Simulation summary

LaZrNi2 [Amm2]
functional: MACE-MPA-0 (machine-learned potential)
bulk modulus B: 68 GPa

monoclinic In3 S1 Se1 [P2/m, No. 10]
functional: DFT-LDA
density of states within about 0.4 eV of the Fermi energy: 0.279 states/eV per atom
formation energy referenced to the R3̄m phases of In₃Se₂ and In₃S₂: 4.796 meV/atom

InAlPSb [Pmm2]
functional: HSE12s
calculated VBM–CBM gap: 0.93 eV

orthorhombic B4 Nb2 Ti1 [Immm, No. 71]
functional: HSE06 hybrid DFT
calculated VBM–CBM gap: 0.00 eV

tetragonal Ge1 Mn3 [I4/mmm, No. 139], (100) plane strained biaxially by +0.5%
functional: r2SCAN meta-GGA
remark: not the ground state
total magnetic moment per atom: 2.38 μB/atom
measured: unstrained Ge1 Mn3 (D0_22, I4/mmm): saturation moment per atom = 0.23 μB (298 K, composition Mn3.4Ge)

monoclinic Ca2 F8 Sn1 [C2/m, No. 12]
functional: PET-MAD-S 1.6 (machine-learned potential)
E_f: -3.57 eV/atom

Sr2SH2 [P-3m1], on the lattice of Ba2SH2
functional: DFT-LDA
calculated VBM–CBM gap: 1.78 eV

hexagonal Hf1 S2 Te2 V1 [P6̄m2, No. 187]
functional: HSE06 hybrid DFT
total magnetic moment per atom: 0.17 μB/atom